First-principles data

oxygen-vacancy–hydrogen complex near the interface of Al2O3-capped cation-terminated In0.5Ga0.5As(001), 0.1 Å into the In0.5Ga0.5As from interface 1, the upper cation-terminated (001) face of In0.5Ga0.5As against Al2O3; HISS (remark: one site in one model; one charge is only metastable; the passivant doesn't stay bonded at the defect; the same calculation in HSE06 missed its lab check); ε(+1/0) − E_VBM, In0.5Ga0.5As: 1.35 eV; ε(+1/-1) − E_VBM, In0.5Ga0.5As: 1.27 eV; ε(0/-1) − E_VBM, In0.5Ga0.5As: 1.19 eV